{"formula": "LiFe₆Ge₄", "sg": "No. 166", "xc": "r2SCAN", "absorption of a small sphere in water (400 to 700 nm) [μm²/μm³]": 13, "absorption of a small sphere in water (700 to 1350 nm) [μm²/μm³]": 4.4}
{"formula": "Ir₃Zn", "sg": "No. 139", "xc": "r2SCAN", "absorption of a small sphere in water (400 to 700 nm) [μm²/μm³]": 8.8, "absorption of a small sphere in water (700 to 1350 nm) [μm²/μm³]": 2.7}